DFT results

According to HSE06, AlInGa2N2As2 (Pm) has a calculated VBM–CBM gap of 0.48 eV.